Calculated properties

We ran HSE06 on the barium-tantalum pair (Ba(Hf)–Ta(Hf)) in monoclinic HfO2 (in its lowest form at each charge) (remark: not checked against measurements) and found that its relaxation volume at charge -2, Fermi level at the top of the valence band is 17.3 Å3 and its V_rel (q = -2, EF = CBM) is 17.2 Å3.

We ran PBEsol on r2SCAN geometries on magnesium diffusion by exchange with a vacancy in NbB2 (P6/mmm) (on Nb's site, paired with a vacancy of Nb) (remark: not checked against measurements) and found that its solute–vacancy binding enthalpy at 0 K (positive when the pair is bound) is 0.03 eV.

We ran r2SCAN on an O atom (bonded to 3 In; 2.48 Å from the defect) at interstitial H (charge -1; as H on metal; nearest metals In at 1.8 Å, In at 1.9 Å, In at 2.9 Å, In at 3.0 Å and Ga at 3.7 Å) in amorphous In-Ga oxide (In:Ga = 2:1) (remark: not checked against measurements; a learned potential made the glass; usually not the lowest form at this charge; without the cell's charged background, about 0.2 eV higher per unit of positive charge; with the core hole its sign may differ) and found that its initial-state O 1s binding energy relative to the average for oxygen in the defect-free film is -0.66 eV and its initial-state contribution to the O 1s binding energy shift, referenced to the same atom with no defect present is -0.24 eV.

We ran HSE06 on Ga on Hf's site near the interface of amorphous HfO2 on amorphous InGaZnO4 (0.6 Å into the amorphous HfO2 from interface 2, at a site bonded to 8 O) (remark: one site in one model; involves a charge at which the stack's own anions bond to each other; this method missed its lab check) and found that its effective Hubbard correlation energy U of the defect at charge 0 is -0.26 eV.

We ran PBEsol on the band of the Si-O stretch of OH bonded to Si (3 modes per cell) at the reacting site after the step Si-O-H* + HfCl4 → Si-O-HfCl3* + HCl (earlier: SiCl4 binds at O-H and loses Cl as HCl, then H2O replaces the grafted group's Cl with OH, releasing HCl (three times)) on α-cristobalite SiO2(101) surface with 4.9 single silanol groups per nm² (1.6 nm² cell) (remark: not checked against measurements; the product may have lower forms; rough, from few k-points) and found that its in-plane infrared intensity Ix + Iy per cell is 360 km/mol.

When an N atom (bonded to 4 Ga at 1.95 to 2.08 Å; 3.0 Å from the defect's centre; 6.2 Å into the GaN from the interface at the N face (000-1) of GaN) at an N vacancy (charge -1; 6.2 Å into the GaN from the interface at the N face (000-1) of GaN) in a stack of fully strained Al0.25Ga0.75N on (0001) GaN is calculated with HSE06 (remark: one small model of the interface; the alloy is an ordered stand-in), the nitrogen partial atomic charge (IAO scheme, ground state) is -0.83 e.

When the band of the Al-N stretch of NH bonded to Al and Hf (mixed with the Hf-N stretch of NH bonded to Al and Hf; wag of NH2 bonded to Al and Hf; one mode per cell) at the reacting site after the step N-H* + HfCl4 → N-HfCl3* + HCl on AlN(10-10) with 1 ML NH2 atop surface Al and 1 ML H atop surface N (one per site) (0.9 nm² cell) is calculated with HSE06-D3(BJ) (remark: not checked against measurements; this method's intensities are noisy here, and weak ones by twofold or more; the product may have lower forms), the integrated IR absorption intensity per cell, polarised along the surface normal is 54 km/mol.

We ran r2SCAN on an O atom (bonded to 2 In and 2 Zn at 1.90 to 2.42 Å) in amorphous In-Zn oxide (In:Zn = 1:2) (defect-free, quenched sample 7) (remark: such values missed their lab check; a learned potential made the glass) and found that its ¹⁷O quadrupole coupling C_Q (eQV_zz/h) is -2.23 MHz and its asymmetry parameter of the nuclear quadrupole interaction is 0.63.

When the bound B–vacancy pair, with the vacancy on the Ti site, in Ti2CN (I4_1/amd) (B next to 1 N and 2 C) is calculated with r2SCAN, the B Bader charge is 1.89 e and the B Bader volume is 3.0 Å3.

We ran HSE06-D3(BJ) on r2SCAN+rVV10 geometries on SnSSe (Se-Sn-S from the top) on SnSe2 halfway between AbC AbC and AbC BcA stacking (sites lettered from the bottom, anions in capitals, strained to a common lattice) (remark: not checked against measurements; sensitive to the layer spacing, which this method didn't relax) and found that its E − E(AbC AbC) is 39.90 meV per unit cell.

When Y adatom on free-standing 1L 1H-MoSe2 with one top-face Se atom exchanged for O is calculated with r2SCAN+rVV10 (remark: not checked against measurements; assumes that the spin changes freely), the ΔE‡ for passage through the sheet from the most stable site is 2.73 eV.

We ran r2SCAN+rVV10 on the band of the bend of CH bonded to two C and Ru (mixed with the C-C stretch of CH bonded to two C and Ru; the 3rd highest in wavenumber of 7 such; one mode per cell) at the reacting site after the step C5H5* → C5H4* + H* (earlier: Cp is adsorbed alone) on uncovered (0001) face of ruthenium (1.0 nm² cell) (remark: the product may have lower forms) and found that its proportion of the band due to the named motion is 77 %.

We ran r2SCAN+rVV10 on the reaction Si2H6(g) → SiH3* + SiH3* (dissociative adsorption) at the two atoms of one dimer (bare As and bare As) on clean AlAs(001) with a c(4×4)β surface reconstruction (the dimer is the middle one of its block, 1.28 nm² cell) (remark: this method missed its lab check on barriers) and found that its energy barrier relative to the adsorbed reactants is 1.78 eV, its energy of the activated complex with the isolated reactants taken as zero is 1.43 eV and its overall barrier Eb (biggest climb from any state to a downstream state in the energy diagram) is 1.78 eV.

We ran transition-state theory on rev-vdW-DF2//r2SCAN+rVV10 on the reaction O-ZnEt* + H2O → O-Zn(OH)* + C2H6 (co-reactant's ligand exchange; following O-H* + ZnEt2 → O-ZnEt* + C2H6; the grafted Zn is bonded to one O and two OH of the surface) on hydroxylated α-Al2O3(0001) with 15.3 bridging OH per nm² (1.37 nm² cell) (remark: r2SCAN+rVV10 missed its lab check on barriers; the reference surface relaxed to a lower form) and found that its log10 of the rate constant (s⁻¹) for reaction from the adsorbed state at 300 °C is 1.3 and its log10 of the rate constant (s⁻¹) for reaction from the adsorbed state at 400 °C is 3.0.

We ran ωB97M-V/SMD//B3LYP-D4 with no outer waters on the aqueous conversion of [Zr(C2H3O2)2(H2O)4]²⁺ (dodecahedral, singlet, ligand bound by 4 carboxyl O) to [Zr(C2H3O2)2(H2O)6]²⁺ (dodecahedral, singlet, ligand bound by 2 carboxyl O) (balanced by liquid water; ligand, in any protonation state: acetate) (remark: not checked against measurements) and found that its standard free energy change ΔG° at 25 °C is 25.0 kJ mol⁻¹.

When the reaction Cu(cyclo[CCHCHCHCH])* → Cu* + cyclo[CCHCHCHCH]* on Al/Cu-terminated θ-CuAl2(101) is calculated with r2SCAN+rVV10//rev-vdW-DF2 (remark: this method puts whole depositions too far uphill), the ΔE of reaction with adsorbates at infinite separation is -0.09 eV.

When an unsupported (100) nanosheet comprising 6 cationic layers of orthorhombic Pca21-HfO2 (polar axis c, 1×2 cell, bare, doped with 1 La for Hf and 1 F for O per 51 Å² cell, dopants in the outermost cation layer) is calculated with PBEsol on r2SCAN+rVV10 geometries (remark: not checked against measurements; the doped film is only metastable), the solution energy of lanthanum for host + hexagonal La2O3 + HF → La-doped host + monoclinic HfO2 + H2O is -2.433 eV per La and the ΔE_vac(doped) − ΔE_vac(undoped) with ΔE_vac taken as dopant-side face minus far face is -0.98 eV.

When the first intermediate in the aqueous cleavage of the Hf-O bond of Hf(OSiH3)2(OH)-OSiH3 (a cluster model of a silicate of Hf) by HF2⁻ (3 further explicit waters, etchant at 1 mol/L, a path on which the metal first binds the new group; at this point: with the bond whole and a new group other than water on the metal) is calculated with ωB97M-V/SMD//B3LYP-D4, the Wiberg bond index (WBI) for the Hf-O bond to the departing group is 0.62, the charge of the central Hf in Knizia's intrinsic atomic orbital scheme is 1.73 e, the net atomic charge of the leaving O from IAO population analysis is -0.98 e and the Hf-F Wiberg bond order (new bond) is 0.63.

We ran binary-encounter-Bethe (BEB) theory on G0W0 levels//ωB97X-D3(BJ) on gaseous GeH3(OiPr) (name: isopropoxygermane) (remark: not checked against measurements) and found that its electron energy E_max at peak ionization cross section is 73 eV.

We ran BEEF-vdW on rev-vdW-DF2 geometries on an ordered monolayer of the alkyne C12H5F17 (Ge-H* + R-C≡CH → Ge-CH=CHR*, R = 1H,1H,2H,2H-perfluorodecyl) on H–Ge(111) (one H on each surface Ge) (3.61 molecules per nm², 2 per cell) (remark: this kind of calculation missed its lab check; such changes were mostly too negative) and found that its change in work function after coating, taken as the vacuum-level step with band bending neglected is 0.80 eV.

We ran LAK on r2SCAN geometries on an O atom (bonded to 2 Ga and 1 Zn; to 1 In, 2 Ga and 1 Zn without the defect; 1.93 Å from the defect) at an O vacancy (charge +2; the missing O was bonded to 1 In and 3 Ga; nearest metals Ga at 2.1 Å, Ga at 2.2 Å, Ga at 2.3 Å, In at 2.5 Å and Ga at 3.1 Å) in amorphous In-Ga-Zn oxide (In:Ga:Zn = 1:4:1) (remark: such values missed their lab check; a learned potential made the glass; includes a lasting rearrangement of the glass) and found that its ¹⁷O quadrupole coupling C_Q (eQV_zz/h) is 4.90 MHz.

When AlAs:C (F-43m, N_C = 6.8×10²⁰ cm⁻³, 3.12% of Al sites) (periodic array of neutral dopants, at the undoped r2SCAN lattice, no spin-orbit coupling) is calculated with r2SCAN (remark: not checked against measurements), the theoretical mean height above the valence band edge of the majority-spin impurity band in the forbidden gap is 1.15 eV, the theoretical in-gap impurity band minimum above the VBM (majority spin) is 0.78 eV, the theoretical height of the majority-spin in-gap dopant band top above the VB edge is 1.24 eV, the fractional occupancy f of the majority-spin impurity band within the gap is 84 %, the dopant (C) contribution to the spin-majority defect band in the gap is 23 % and the weight on the first coordination shell of C of the majority-spin impurity band (IB) within the bandgap is 41 %.

When an O atom (bonded to 1 In and 2 Ga at 1.85 to 2.08 Å) in a-In-Ga-O (cation ratio In:Ga = 1:2) (defect-free, quenched sample 5) is calculated with HSE06 on r2SCAN geometries (remark: such values missed their lab check; a learned potential made the glass), the ¹⁷O quadrupole coupling C_Q (eQV_zz/h) is 5.25 MHz.

We ran r2SCAN+rVV10 on a polar orthorhombic Hf0.5Zr0.5O2(111) thin film (space group Pca2_1) with platinum (111) top and bottom electrodes shorted together (6 cation planes thick, ordered alloy, fcc Pt strained to fit the film, abrupt single-domain model, polarization counted from cubic fluorite, with 1/2 O added and 1/2 H added for each outermost cation at its top interface, polarized away from the top interface, at the interface that the polarization points toward) (remark: not checked against measurements; an electrode reconstructed) and found that its number of contacts per unit area between film O and electrode Pt atoms is 6.6 per nm², its d_min(O_film–Pt_electrode) is 2.06 Å, its average O–Pt contact length (O in the film, Pt in the electrode) is 2.13 Å, its number of contacts per unit area between film Zr and electrode Pt atoms is 15.5 per nm², its d_min(Zr_film–Pt_electrode) is 2.89 Å and its average Zr–Pt contact length (Zr in the film, Pt in the electrode) is 3.34 Å.

We ran harmonic transition-state theory on optB88-vdW//rev-vdW-DF2 on N2H4(ad) → 2 NH2(ad) on Rh(111) (PF3 precoverage: 3.0 nm⁻²) (1.01 nm² cell) (remark: the same calculation in rev-vdW-DF2 missed its lab check on clean surfaces' barriers) and found that its log10 of the forward rate constant in s⁻¹ at 200 °C is 9.5, its log10 of the forward rate constant in s⁻¹ at 300 °C is 10.2, its log10 of the forward rate constant in s⁻¹ at 400 °C is 10.7 and its log10(k_rev/s⁻¹) at 300 °C, per site at unit coverages is -0.7.

We ran HISS on oxygen-site phosphorus (P(O)) in zincite (ZnO) (net spin 0 μB at charge +7 and 1 μB at charge +6) (remark: it has rearranged away from the named sites; the same atoms are lower as another defect; an unsure charge correction) and found that its mass-weighted structural difference ΔQ = (Σ mi ΔR_i²)^½ between charge states +7 and +6 is 9.65 amu^½ Å and its max. atomic displacement, +7/+6 is 0.82 Å.

We ran binary-encounter-Bethe (BEB) theory on G0W0 levels//ωB97X-D3(BJ) on gaseous RhF2 (name: rhodium difluoride) (remark: not checked against measurements) and found that its total electron-impact ionization cross section at 12 eV is 0.0923 Å², its total electron-impact ionization cross section at 15 eV is 0.640 Å², its total electron-impact ionization cross section at 20 eV is 2.17 Å², its total electron-impact ionization cross section at 30 eV is 4.49 Å², its total electron-impact ionization cross section at 50 eV is 6.68 Å² and its total electron-impact ionization cross section at 70 eV is 7.51 Å².

We ran ωB97M-V/C-PCM//B3LYP-D4 on the aqueous cleavage of the Si-Sb bond of Si(OH)3-SbH2 (a cluster model of antimony-doped silicon) by F⁻ (3 further explicit waters, etchant at 1 mol/L, associative path) (remark: this method missed its lab check; no saddle was found, so a constrained structure stands in for it) and found that its ΔG of TS2 vs. separated reactants (Si–Sb cleavage, 25 °C) is 5.4 kJ mol⁻¹.

We ran ωB97X-D3(BJ) on the gas-phase ligand exchange InF3 + BBr3 → InBrF2 + BBr2F and found that its interatomic distance R(In-Br) of the newly created bond in the first product is 2.40 Å, its Mayer bond order of the first product's new indium–bromine bond is 1.11, its net atomic charge of In in the first product by Hirshfeld partitioning is 0.82 e, its length of the newly formed B–F bond in the second product is 1.31 Å, its MBO of the newly formed B–F bond in product 2 is 1.29 and its Hirshfeld charge on B in the second product is 0.20 e.

When an In atom (bonded to 5 O; 2.69 Å from the defect) at interstitial H (charge +1; as a hydroxyl; nearest metals Zn at 2.6 Å, In at 2.7 Å, In at 3.0 Å, In at 3.0 Å and In at 3.0 Å) in amorphous In-Ga-Zn oxide (In:Ga:Zn = 2:1:1) is calculated with HSE06 on r2SCAN geometries (remark: such values missed their lab check, which had only other elements; a learned potential made the glass; includes a lasting rearrangement of the glass), the ¹¹⁵In nuclear quadrupole coupling constant (C_Q) is 276 MHz.

We ran BEEF-vdW on rev-vdW-DF2 geometries on an ordered monolayer of the phosphonic acid C10H6F17O3P (R-PO(OH)2 → RPO3H* + H*, R = 1H,1H,2H,2H-perfluorodecyl, H* on a surface anion) on bare (100) surface of MgO (2.84 molecules per nm², 1 per cell) (remark: this kind of calculation missed its lab check; such changes were mostly too negative) and found that its change in work function after coating, taken as the vacuum-level step with band bending neglected is 1.23 eV.

We ran r2SCAN+rVV10 on the band of the antisymmetric N-H stretch of NH2 bonded to Hf (the lower in wavenumber of 2 such; one mode per cell) at the reacting site before the step N-HfCl(NH2)2* + NH3 → N-Hf(NH2)3* + HCl (earlier: HfCl4 binds at N-H and loses Cl as HCl, then NH3 replaces the grafted group's Cl with NH2, releasing HCl (twice)) on β-Si3N4(0001) covered with NH2 (6.0 nm⁻²) and NH (6.0 nm⁻²) (1.5 nm² cell) (remark: such values missed their lab check in r2SCAN+rVV10) and found that its vibrational frequency in the harmonic approximation is 3501 cm-1, its anharmonic wavenumber ν̃_anh (Morse approximation) is 3343 cm-1 and its harmonic frequency with H replaced by D is 2574 cm-1.